Calculated properties

According to r2SCAN meta-GGA, cubic Rb2GeF6 (Fm-3m) has a m*_DOS (electrons) of 0.63 mₑ, an electron effective density of states (Nc) at room temperature of 1.2e+19 cm⁻³, an energy offset of the second conduction band from the first of 3.41 eV, a hole effective mass of 15 mₑ, a hole density-of-states effective mass of 31 mₑ and an effective density of states for holes at room temperature of 4.3e+21 cm⁻³.

At the r2SCAN+U level, tetragonal AlVSbO6 (P42nm) shows a m*_DOS (electrons) of 6.4 mₑ, an electron effective density of states (Nc) at room temperature of 4.1e+20 cm⁻³, an energy difference from the first conduction band to the next with the same spin of 0.28 eV, a hole effective mass of 12 mₑ, a hole density-of-states effective mass of 20 mₑ and an effective density of states for holes at room temperature of 2.2e+21 cm⁻³.